DFT results

* GaN, Mg-for-Ga substitution (MgGa), charge 0, spin 1/2, about C1 symmetry, nucleus: Ga with 4 N at 1.90 to 1.96 Å, 1.9 Å from the atom with the most spin, mean of 2 alike: DD-PBE0 on HSE06 geometries (remark: may not be the lowest state of this charge; the cell is far too small for this state; the isotropic part lacks core polarization) isotropic hyperfine parameter a(⁶⁹Ga) -27.3 MHz, dipolar hyperfine coupling T(⁶⁹Ga) (A∥ = A_iso + 2T) -0.73 MHz